{"formula": "PbGe5", "sg": "C2/m", "case": "-1.5% uniaxial strain along [100]", "xc": "WC", "volume [Å³/atom]": 25.9}